Simulation summary

The band of the Si-O stretch of OH bonded to Si (the lower in wavenumber of 2 such; one mode per cell) at the reacting site before the step O-H* + O-Hf(C5H5)(NMe2)2* → (O)2Hf(C5H5)(NMe2)* + HNMe2 (earlier: HfCp(NMe2)3 binds at O-H and loses NMe2 as HNMe2) on a-SiO2 (4.1 OH/nm²) (cell covering 1.5 square nanometres) was studied in rev-vdW-DF2 (remark: one small patch, and a learned potential made the glass), where its mean bond length ⟨r⟩ of the stretching bonds equals 1.647 angstrom.
The band of the Si-H stretch of SiH bonded to three Si (mixed with the As-H stretch of AsH2 bonded to Ge; 2 modes per cell) at the reacting site after the step AsH3(g) → AsH2* + H* (at two bonded surface atoms (bare Ge and bare Ge)) on H-terminated Si(110) (apart from the reaction site) (cell covering 1.3 square nanometres) was studied in DFT-PBEsol (remark: the product may have lower forms), where its mean bond length ⟨r⟩ of the stretching bonds equals 1.507 angstrom.
Within rev-vdW-DF2, the band of the Hf-N stretch of N bonded to two C and Hf (mixed with the rock of CH3 bonded to N; one mode per cell) at the reacting site after the step N-H* + Hf(NMe2)4 → N-Hf(NMe2)3* + HNMe2 on β-Si3N4(0001) with 6.0 NH2 and 6.0 NH per nm² (1.5 nm² cell) (remark: the product may have lower forms) is found to have a mean bond length ⟨r⟩ of the stretching bonds of 2.067 angstrom.